tetragonal Fe3Co4Si (#139), neutral missing cobalt atom (VCo), 32-atom cell, chemical potentials of the pure elements | PBEsol | formation enthalpy: 1.34 eV
rhombohedral Sr2Au6Ga3 (#167), cadmium substituting for gallium (CdGa), 1 of 12 replaced | SCAN+rVV10 | electronic DOS in a window of about ±0.4 eV centered on the Fermi energy: 0.324 states/eV per atom
tetragonal AgBiOSe (#129) | PBEsol | conduction-band effective mass: 0.15 m0
monoclinic V2Se3 (#12), neutral missing vanadium atom (Va_V) (7-fold site), simulation box of 30 atoms | rVV10 | electronic DOS in a window of about ±0.4 eV centered on the Fermi energy: 0.643 states/eV per atom | near-EF spin polarization: -0.41 % | total spin magnetic moment of the cell: 0.252 μ_B | largest local magnetic moment (spin contribution): 0.455 μ_B